Computed values

With r2SCAN+rVV10, we obtain for CrS₆F₂ (C2/m, No. 12) (remark: has imaginary modes; without LO-TO splitting) a highest phonon wavenumber at q = 0 (without LO–TO splitting) of 477 1/cm.
Calculations on FeAs2 (Pnnm) (at 600 K) with r²SCAN yield an a-axis lattice thermal conductivity of 17 W m⁻¹ K⁻¹, a κ_lat (b axis) of 16 W m⁻¹ K⁻¹ and a κL along c of 19 W m⁻¹ K⁻¹.